initially bare Si(100), with buckled dimers (p(2×2)), then modified (added HBr: 0.8 per nm²), recoil ejection of SiH from the surface, kick along the outward normal to the group SiH as a whole, which has 3 Si-Si bonds to the surface and whose Si lies 2.02 Å below the highest atom, 1.18 nm² cell at 0 K, one trajectory after a recoil of 8.174 eV by r²SCAN molecular dynamics → largest force drawing SiH back toward the surface 4.76 eV/Å, vertical displacement of SiH at maximum force 1.05 Å, angle of departure from the surface normal as the recoiling SiH comes clear 70 degrees, lateral kinetic energy of SiH as it clears the surface 0.55 eV, ro-vibrational KE of SiH upon detachment from the surface 0.04 eV, Ek(slab) when the SiH gets clear of the surface 0.48 eV